DFT results

1. reaction TiCpCl3* → TiCpCl2* + Cl* on Al-terminated Al3Ti(110) precovered with 7.1 CH3 per nm², surface cell area 1.4 nm²: RPBE//rev-vdW-DF2 (remark: the layer has a lower arrangement that the search missed; the saddle has no imaginary mode on a rigid slab; the program warned about an electronic state; the search may have missed a lower arrangement of the layer; the layer is metastable) E_TS relative to the gas-phase reactant 1.76 eV
2. alpha-quartz germanium dioxide, complex formed by Hf substituting for Ge and a Ge vacancy (Hf_Ge–V_Ge), q = 0: r2SCAN meta-GGA Bader charge on a single O atom at 4.4 Å from the defect centre -1.26 e, Bader charge on a single Ge atom at 5.1 Å from the defect centre 2.49 e